Compound	Space group	System	Functional	Remark	Result
Sb	P4/mmm, No. 123	-	WC	doubtful: it includes the strain energy of another functional's geometry	total-energy difference E − E_I41/amd -68.13 meV/atom
MoW2NbSe8	Pmm2, No. 25	-3.6% uniaxial strain along [001]	rev-vdW-DF2	doubtful: the average over energy may be far from the value at the Fermi level itself, and can even change the other way	near-Fermi-level density of states (DOS, window half-width ≈ 0.4 eV) 0.283 states/eV per atom
Ni2PdPtSi4	Pm, No. 6	+1% biaxial strain in the (100) plane	GGA-PBE	-	near-Fermi-level density of states (DOS, window half-width ≈ 0.2 eV) 0.286 states/eV per atom; ΔE vs. the undeformed cell 2.365 meV/atom; average in-plane stress (σxx + σyy)/2 (tensile > 0) 2.722 GPa
Re2Hf	P63/mmc, No. 194	-	PET-MAD-S 1.6 (machine-learned potential)	-	average volume per atom 17.0 A^3/atom